Computed values

1. hydroxyl-covered α-Al<sub>2</sub>O<sub>3</sub>(1-102) with terminal OH at 4.1/nm² and bridge-bonded OH at 4.1/nm², band of the bend of OH bonded to Al (the lower in wavenumber of 2 such; one mode per cell) at the reacting site after the step O-H* + HfCl4 → O-HfCl3* + HCl, A<sub>cell</sub> = 1.2 nm²: r²SCAN+rVV10 (remark: not checked against measurements; the product may have lower forms) infrared intensity per cell for polarization perpendicular to the surface 2.1 km/mol
2. bare Ru(0001), band of the symmetric W-F stretch of F bonded to Ru and W (one mode per cell) at the reacting site before the step WF4* → WF3* + F* (earlier: WF6 dissociates at its bond to F, then the fragment gives F to the face), 1.0 nm² cell: r²SCAN+rVV10 (remark: not checked against measurements) infrared intensity per cell for polarization perpendicular to the surface 1.6 km/mol
3. OH-terminated 4H-SiC(0001) (one OH per surface Si atom), band of the O-H stretch of hydrogen-bonded OH bonded to Si (the highest in wavenumber of 3 such; 3 modes per cell) at the reacting site after the step O-H* + HfCl4 → O-HfCl3* + HCl, A<sub>cell</sub> = 1.0 nm²: r²SCAN+rVV10 (remark: not checked against measurements; an idealized termination; the product may have lower forms) infrared intensity per cell for polarization perpendicular to the surface 28 km/mol
4. H/Si(001)-(2×1) (fully covered apart from the reacting sites), band of the rock of GeH3 bonded to Sn (2 modes per cell) at the reacting site after the step Ge2H6(g) → GeH3* + GeH3* (at the two atoms of one dimer (bare Si and bare Sn)), A<sub>cell</sub> = 2.4 nm²: r²SCAN+rVV10 (remark: not checked against measurements; the product may have lower forms) infrared intensity per cell for polarization perpendicular to the surface 0.1 km/mol